According to r²SCAN + Landauer transport, Co at the Σ11 (113)[1-10] symmetric tilt grain boundary in fcc Cu (substituting for Cu, 1.18 solute atoms per nm²) (remark: this method missed its lab check on pure metals' clean boundaries; the solute hardly binds there; the solute's site lies off the boundary plane; the functionals differ widely on the added resistance; what a magnetic solute adds depends strongly on the functional; may not be converged) has a spin-up specific resistance of 0.130 fΩ m² and a spin-down RA product of 0.221 fΩ m².